CuZnAl2GeSi2BN8 (P2, no. 3) was studied in HSE06, where its mean atomic volume equals 9.6 Å³/atom.